compound	functional	remark	breaking C–C bond length in the transition state [Å]	transition-state imaginary-mode wavenumber with immobile slab atoms, sign dropped [cm^-1]	net atomic Bader charges summed over the adsorbate in the transition state [e]	zero-point energy correction to the forward activation energy [eV]
CC(CF3)O(ads) → CF3CO(ads) + C(ads) on Ir(100)	rev-vdW-DF2	-	2.01	341	-0.81	-0.05
surface reaction CH2CO_ads → CH2_ads + CO_ads at the Al/Ru-terminated (110) surface of RuAl	rev-vdW-DF2	the saddle is mainly another motion than the bond's breaking	1.49	82	-0.57	-0.03
surface reaction CH3CCCHCCHCH_ads → CHCHCCHC_ads + CH3C_ads at the Co/Si-terminated (110) surface of CoSi2	rev-vdW-DF2	-	2.11	324	-3.31	-0.03
fragmentation of adsorbed CH3CH into CH3 and CH adspecies on Al-terminated Ni2Al3(10-11)	rev-vdW-DF2	-	2.02	618	-1.89	-0.11